Calculated properties

W2V2STe7 in P3m1, #156 | rev-vdW-DF2 | mean density of states in a window of roughly ±0.4 eV centred on EF: 0.424 states/eV per atom | spin polarization near EF: -6.00 % | highest spin moment of any atom: 0.827 μ_B
WNb10 in C2/m, #12 | HSE06 | formation energy from the elements: 0.00 eV/atom
CoMgGe in P4/nmm, #129, on the lattice of CoGaGe | PBEsol | total magnetic moment per atom: 0.09 μB/atom
Y5AgSe8 in I-4, #82, +1.12% shear strain between [001] and [100] | WC | computed band-gap energy: 1.51 eV
CrRuFe2 in P4/mmm, #123, +2.4% uniaxial strain along [110] | LDA (remark: doubtful) | mean density of states in a window of roughly ±0.2 eV centred on EF: 1.261 states/eV per atom | Fermi-surface average of vF: 3.320 10⁵ m/s | spin polarization near EF: -28.36 % | highest spin moment of any atom: 1.043 μ_B
CoCu3 in Pm-3m, spins up-up-down-down | HSE06 | computed band-gap energy: 0.00 eV
Sc4Sb2PSe in P4/mmm, #123, on the lattice of Sc4As2PSe | HISS | mean density of states in a window of roughly ±0.2 eV centred on EF: 0.185 states/eV per atom | shear modulus (VRH average): 71.92 GPa | Hill Young's modulus EH: 182.8 GPa | second-order elastic constant C11: 314.8 GPa | second-order elastic constant C12: 39.16 GPa | second-order elastic constant C13: 43.62 GPa
InMgSb in R3m, #160, -1.2% biaxial strain in the (0001) plane | HSE06 | mean density of states in a window of roughly ±0.2 eV centred on EF: 0.295 states/eV per atom
Lu2CrAlO6 in P4/mmm, #123 | r2SCAN (remark: not the ground state) | formation energy from the elements: -3.09 eV/atom
GdAu2Mg in Fm-3m, #225 | r2SCAN | Debye temperature from elastic constants: 99.27 K
Ti2Ni2In in P4/mbm, #127 | MACE-MPA-0 (machine-learned potential) (remark: without LO-TO splitting) | top zone-centre optical mode: 241 cm⁻¹
CsCl-type CoSi in Pm-3m, #221, +1.6% uniaxial strain along [001], other dimensions held | r2SCAN | mean nearest-neighbour (NN) spacing: 2.405 Å | smallest first-neighbour distance of cobalt: 2.405 Å | longest Co–neighbour distance in the first coordination sphere: 2.405 Å